{"formula": "InGaZnO4", "sg": "#10", "case": "nitrogen–lithium defect pair (N_O–Li_Zn), cation-ordered structure, O site coordinated by 2 Ga + 2 Zn, average distance 2.03 Å, total magnetic moment 2 μB for q = +2 and 1 μB for q = +1, metastable configuration for q = +2", "xc": "HSE", "remark": "one charge is never the lowest (negative U)", "mass-weighted atomic displacement between the relaxed +2 and +1 charge states [amu^½ Å]": 4.40, "largest shift in atomic position between the relaxed +2 and +1 charge states [Å]": 0.35}
{"formula": "gaseous Ga(AsH3)", "case": "name: (arsine)gallium", "xc": "binary-encounter-Bethe (BEB) theory on G0W0 levels//ωB97X-D3(BJ)", "remark": "this method missed its lab check", "maximum total ionisation cross section by electron impact [Å²]": 10.3}
{"formula": "S-covered Ru(10-10) at a coverage of 17.4 S atoms/nm², starting from the clean surface", "case": "reaction H2S(g) → S(surface) + H2(g), cell area 0.92 nm²", "xc": "RPBE//r²SCAN+rVV10", "remark": "r2SCAN+rVV10 missed its lab check; a rebuilt layer, which a real surface needn't reach; r2SCAN+rVV10's magnetism here may be an artefact", "average reaction energy from zero to this coverage [eV]": -0.71}
{"formula": "beta-Ga2O3", "case": "vacancy–beryllium defect pair (V_O–Be_Ga), CN(Ga site) = 4 O at 1.84 Å on average, CN(O site) = 3 Ga at 1.91 Å on average, total moment 1 μ_B in the 0 charge state and 0 μ_B in the -1 charge state, using the metastable structure of the -1 charge state", "xc": "HISS", "remark": "one charge is never the lowest (negative U); from an extrapolated curve; such barriers missed their lab check, and real ones can be far lower", "ΔEb for e⁻ capture (Marcus), initial charge state 0 [eV]": 0.12}